DFT results

- Mg2CdZn3O6 [R3]: SevenNet-0 (machine-learned potential) polycrystalline shear modulus in the Voigt-Reuss-Hill approximation 37.66 GPa, Young's modulus (Voigt–Reuss–Hill average) 102.1 GPa, highest Gamma-point phonon wavenumber of the calculated cell 556.3 cm⁻¹, enthalpy of mixing ΔH_mix from the P3m1 end members MgZnO2 and CdZnO2 -3.345 meV per atom, Poisson's ratio ν_H in the Hill approximation 0.356, longitudinal sound velocity v_l (polycrystalline) 5.917 km s⁻¹